## karrooite (magnesium dititanate) in Cmcm, No. 63, under biaxial strain of +2% in the (001) plane
rigid-ion Morse (force field) results
strain-induced change in total energy: 9.520 meV/atom
⟨σ∥⟩ (tension positive): 6.329 GPa

## cubic tantalum mononitride
revPBE results
average Fermi velocity: 10.22 10⁵ m/s

## Ni3 O6 Sb1 in R3, No. 146
PBE+U results
net magnetic moment μ: 0.50 μB per atom

## In1 K1 S2 in R-3m, No. 166
PBEsol results
electron band mass: 0.21 m0